Computed values

Compound  Space group  Theory  Remark  ΔHf [eV/atom]
IrLiK2Br6  #164  PET-OMat-S (machine-learned potential)  -  -1.3
WNb2ZrP4  #25  OFR2  -  -0.9
BiSbTe2I2  #6  MACE-MPA-0+D3(BJ) (machine-learned potential)  -  -0.5
AlPd2Fe2  #166  PBEsol  -  -0.3
Ta3Nb2  #12  HSE06  -  0.0
Mg2Ge2P3N  C2  PBEsol  -  -0.3
W2ZnO4  Fd-3m  AM05  doubtful: it includes the strain energy of another functional's geometry  -1.2
In2ZnGeO6  #164  r²SCAN+D3(BJ)-ATM  -  -1.4
TiHfSe4  #15  rVV10  -  -1.2
Cd5Ag  P-6m2  PET-OMAD-S (machine-learned potential)  -  0.0
Al2GaScN4  #8  PET-OMAD-S (machine-learned potential)  -  -1.3
CdZn3Pd3Ba3Si2  #8  PBEsol  -  -0.5
MoSrSe4  #88  r²SCAN+D3(BJ)-ATM  -  -0.9
Si6GeSn5  #156  r²SCAN+rVV10  doubtful: it includes the strain energy of another functional's geometry  0.1
LaSc4  I4/mmm  PET-OMat-S (machine-learned potential)  -  0.1
Ta2NbAl9  Fmmm  PBEsol  -  -0.4